First-principles data

formula, symmetry, system, theory, result
CuAu-ordered CuAlSe2, P-4m2, -0.8% uniaxial strain along [110], LDA, "energy relative to the unstrained cell 0.158 meV/atom; uniaxial stress, positive in tension -0.324 GPa"
yttrium gold oxide Y2AuO2, I4/mmm, -, r²SCAN+rVV10, volume 17.6 Å³ per atom
titanium gold nitride Ti3AuN, Pm-3m, under biaxial strain of +2% in the (001) plane, HSE06, "density of states within about 0.2 eV of the Fermi level 0.357 states/eV per atom; spin polarisation near the Fermi level 29.83 %; largest spin moment on one atom 0.462 μB; energy relative to the unstrained cell -10.47 meV/atom; mean in-plane stress, positive in tension 3.975 GPa"
Lu4C2SSe, P-6m2, -, PBEsol, density of states within about 0.2 eV of the Fermi level 0.087 states/eV per atom; shear modulus (Hill average) 87.04 GPa; Young's modulus (Hill average) 208.6 GPa; elastic constant C11 225.5 GPa; elastic constant C12 58.79 GPa; elastic constant C13 56.13 GPa
Cd3Sb2S4Te2, R-3m, -, BEEF-vdW, calculated band gap 0.44 eV
ZrGeO4, I-4m2, -, r2SCAN, mean electron effective mass 0.59 electron masses
LaFAt2, R3m, -, rVV10, volume 33.2 Å³ per atom
Y2PdAg intermetallic, P4/mmm, -, LDA, formation energy -0.63 eV per atom